HSE06@PBE predicts that beta-gallium(III) oxide(100) (17.9 Å film) has a VBM depth below vacuum of 8.39 eV. LDA gives a sheet of Sn2AsBr in Pmn21 (1 layer) a VBM depth below vacuum of 5.16 eV. RPBE+D3(BJ) predicts that a sheet of 2H-SnS2 in P-3m1 (2 layers) has a VBM depth below vacuum of 6.96 eV. Experiment gives SnS2 (P-3m1) an ionisation energy of 6.54 eV. r2SCAN gives BaSeS(010) in Cc, no. 9 (4.9 Å film) a VBM depth below vacuum of 5.50 eV. PBE+D3(BJ) predicts that a sheet of Mo2SeS3 in Cm (1 layer) has a VBM depth below vacuum of 5.69 eV. PBEsol gives a thin film exposing the (010) face of cadmium stannate (about 10 Å thick, with Ge for the outermost Cd) a VBM depth below vacuum of 6.02 eV. PBE0@PBE gives tetragonal thallium monoselenide(101) in I4/mcm, no. 140 (8.1 Å film) a VBM depth below vacuum of 5.83 eV. PBEsol gives GaIn2As2Sb(11-20) in P3m1, no. 156 (4.3 Å film) a VBM depth below vacuum of 5.06 eV. LDA predicts that a two-dimensional (2D) nanosheet of MoW2S6 in Cm, no. 8 (2 layers) (remark: doubtful) has a VBM depth below vacuum of 5.48 eV. r2SCAN gives NaNCO(11-20) in R3m, no. 160 (5.2 Å film) a VBM depth below vacuum of 6.23 eV. PBE0@PBE gives beta-gallium nitride(110) (11.3 Å film) a VBM depth below vacuum of 6.99 eV. Measurements on GaN (P63mc) find an ionisation energy of 7.5 eV (p-type; sum of electron affinity and band gap). PBE predicts that a two-dimensional (2D) nanosheet of Bi2Sb2Se3Te3 (remark: doubtful) has a VBM depth below vacuum of 5.60 eV.